| formula | symmetry | theory | remark | magnetic moment [μB per atom] |
|---|---|---|---|---|
| Fe<sub>2</sub>Mn<sub>3</sub>Se<sub>6</sub> | C2 | r2SCAN | - | 0.0 |
| AgCr<sub>4</sub>FeS<sub>8</sub> | F-43m | r2SCAN | - | 0.5 |
| H<sub>4</sub>MgNi<sub>3</sub> | Pm-3m | r2SCAN | - | 0.0 |
| Na2MnCl6 | P42/mnm | PBE | - | 0.0 |
| BiMgTaO6 | P-421m | r2SCAN | - | 0.0 |
| BaFeAs2 | P21/m | PBE | - | 0.0 |
| Er<sub>4</sub>O<sub>9</sub>Ra<sub>3</sub> | R3 | r2SCAN | 4f moments left out | 0.0 |
| CsInS<sub>2</sub> | I4/mcm | PBE | - | 0.0 |
| BH<sub>5</sub>Mg | Pbcm | r2SCAN | - | 0.0 |
| F<sub>3</sub>LiTl<sub>2</sub> | Cmcm | HSEsol | - | 0.0 |
| SrGa2Ge4 | Cmc21 | r2SCAN | - | 0.0 |
| Hf4Mo3Al5 | P-6m2 | r2SCAN | - | 0.0 |
| AuSiAs | Cc | r2SCAN+rVV10 | - | 0.0 |
| N<sub>2</sub>TaZr | P6<sub>3</sub>/mmc | r2SCAN | - | 0.0 |
| CrFeK<sub>4</sub>S<sub>4</sub> | I222 | r2SCAN | - | 0.0 |
| AlMn<sub>2</sub>Ni | I-4m2 | r2SCAN+rVV10 | - | 0.2 |
| Al<sub>8</sub>Mn<sub>4</sub>Sr | I4/mmm | r2SCAN | - | 0.0 |
| AcMnGe | P63/mmc | r2SCAN | - | 0.0 |
| AgCuO<sub>2</sub> | P6<sub>3</sub>/mmc | r2SCAN | - | 0.0 |
| O<sub>5</sub>PbV<sub>2</sub> | Pmmn | r2SCAN+rVV10 | - | 0.0 |
| SiAs2O6F2 | P-3 | r2SCAN+rVV10 | - | 0.0 |
| CsNa2P | Fm-3m | r2SCAN+rVV10 | - | 0.0 |
| InSeCl | P-3m1 | r2SCAN+rVV10 | - | 0.0 |
| alpha-NaFeO2-type SrHfN2 | R-3m | r2SCANh | - | 0.0 |
| Ag<sub>2</sub>P<sub>2</sub>Si | I-42d | r2SCAN+rVV10 | - | 0.0 |
| Na<sub>3</sub>O<sub>4</sub>P | I-42m | HSE06 | - | 0.0 |
| Ca<sub>2</sub>HNi<sub>9</sub>Zn | Cmm2 | r2SCAN | - | 0.2 |
| MnO<sub>4</sub>Tl | Pnma | r2SCAN | - | 0.0 |
| AgBiSe<sub>3</sub>Sn | C2/m | r2SCAN+rVV10 | - | 0.0 |
| CuFe<sub>2</sub>NaS<sub>4</sub> | Pmn2<sub>1</sub> | r2SCAN | - | 0.0 |
| Cl<sub>5</sub>Cs<sub>3</sub>Mg | I4/mcm | r2SCAN | - | 0.0 |
| Li2Ni2TeO6 | C2 | r2SCAN+U | - | 0.0 |